* Zr3FeN [Cmcm], Ga substituting for Fe, 1 in 6: PBEsol ΔE_sub -0.9 eV
* Ti4VGe3 [C2/c], Mn dopant on a vanadium site, on 1 of 4 sublattice sites: r2SCAN ΔE_sub 0.8 eV
* V3Mo5N8 [P-3m1], S dopant on a N site (next to 3 Mo and 3 V), on 1 of 16 sublattice sites: HSE06 ΔE_sub 1.0 eV
* TlSe-type InGaTe2, Mn dopant on an In site, on 1 of 8 sublattice sites: PBEsol (remark: doubtful: the cell's symmetry or starting geometry may have kept it from a lower structure) ΔE_sub 1.9 eV
* Ca2Rh3Pt [R-3m], Sr dopant on a Ca site, on 1 of 8 sublattice sites: optB88-vdW (remark: doubtful: it includes the strain energy of another functional's geometry) ΔE_sub 0.5 eV
* NiCo2S4 (nickel cobalt sulphide) [I41/amd], In dopant on a Ni site, on 1 of 4 sublattice sites: PBEsol ΔE_sub 1.0 eV
* Cs2CuBrCl6 [I4/mmm], I dopant on a Br site, on 1 of 4 sublattice sites: LDA (remark: doubtful: it includes the strain energy of another functional's geometry) ΔE_sub -0.1 eV
* Sc8GeAs5 [I-4], Lu dopant on a Sc site (site 2 of 2), on 1 of 16 sublattice sites: TM (remark: doubtful: it includes the strain energy of another functional's geometry) ΔE_sub 0.1 eV